formula & space group & theory & result \\
\hline
C7H8BrNO & P-1 & r2SCAN+rVV10 & average QTAIM atomic volume of C 9.7 Å^3; average QTAIM atomic volume of H 6.0 Å^3; average QTAIM atomic volume of O 16.3 Å^3; average QTAIM atomic volume of N 13.8 Å^3; average QTAIM atomic volume of Br 35.7 Å^3 \\
Mg3Ag5Sn & P63/mcm & r2SCAN meta-GGA & average QTAIM atomic volume of Mg 6.3 Å^3; average QTAIM atomic volume of Ag 24.7 Å^3; average QTAIM atomic volume of Sn 25.4 Å^3 \\
intermetallic HoAl$_3$ & #166 & r2SCAN meta-GGA & average QTAIM atomic volume of Ho 17.0 Å^3; average QTAIM atomic volume of Al 19.6 Å^3 \\
SrBi$_2$O$_6$ (strontium bismuth oxide) & #162 & r2SCAN meta-GGA & average QTAIM atomic volume of Sr 18.2 Å^3; average QTAIM atomic volume of Bi 12.8 Å^3; average QTAIM atomic volume of O 16.7 Å^3 \\
Cs$_3$NaMn$_2$Cl$_9$ (cesium sodium manganese chloride) & #164 & r2SCAN+U+rVV10 & average QTAIM atomic volume of Cs 34.9 Å^3; average QTAIM atomic volume of Na 8.6 Å^3; average QTAIM atomic volume of Mn 10.4 Å^3; average QTAIM atomic volume of Cl 29.5 Å^3 \\
SrMg$_5$Si$_3$ (strontium magnesium silicide) & #63 & r2SCAN meta-GGA & average QTAIM atomic volume of Sr 22.5 Å^3; average QTAIM atomic volume of Mg 7.1 Å^3; average QTAIM atomic volume of Si 48.5 Å^3 \\
Ac$_2$PbS$_8$Si$_2$ & #9 & r2SCAN+rVV10 & average QTAIM atomic volume of Pb 25.8 Å^3; average QTAIM atomic volume of Ac 24.6 Å^3; average QTAIM atomic volume of Si 5.5 Å^3; average QTAIM atomic volume of S 31.3 Å^3 \\
Au$_2$ScO$_4$ (gold scandium oxide) & #15 & r2SCAN meta-GGA & average QTAIM atomic volume of Au 15.4 Å^3; average QTAIM atomic volume of Sc 8.8 Å^3; average QTAIM atomic volume of O 10.9 Å^3 \\
ScGe2 & I41/amd & r2SCAN meta-GGA & average QTAIM atomic volume of Sc 11.2 Å^3; average QTAIM atomic volume of Ge 22.0 Å^3 \\
C$_{11}$H$_{15}$BO$_3$ & #2 & r2SCAN+rVV10 & average QTAIM atomic volume of C 9.7 Å^3; average QTAIM atomic volume of H 5.9 Å^3; average QTAIM atomic volume of B 2.1 Å^3; average QTAIM atomic volume of O 15.9 Å^3 \\
MgMn$_3$I$_8$ (magnesium manganese iodide) & #166 & r2SCAN+U+rVV10 & average QTAIM atomic volume of Mg 6.5 Å^3; average QTAIM atomic volume of Mn 13.5 Å^3; average QTAIM atomic volume of I 45.1 Å^3 \\
Ti5NbRh2 & I4/mmm & r2SCAN meta-GGA & average QTAIM atomic volume of Ti 11.7 Å^3; average QTAIM atomic volume of Nb 20.6 Å^3; average QTAIM atomic volume of Rh 23.4 Å^3 \\